paraelectric Sn2P2S6 was studied in AMSET without the carriers' screening of phonons (r2SCAN's bands fitted to HSE06's, with spin-orbit coupling), where its fraction of hole scattering due to polar phonons in the pure crystal at 600 K equals 96 %, its AMSET p-type PF_best/PF_worst at 600 K and the optimal doping for the best axis equals 3.3, its doping-optimised p-type AMSET power factor along the most favourable axis at 600 K equals 6.8 μW/(cm K²), its σ (p = 10¹⁹ cm⁻³, 600 K, AMSET) equals 6 S/cm and its μ_h (p = 10¹⁹ cm⁻³, 600 K, AMSET) equals 4 cm²/(V s).
ZrSnSe4 (No. 44) was studied in HSE06, where its theoretical E_gap equals 0.45 eV.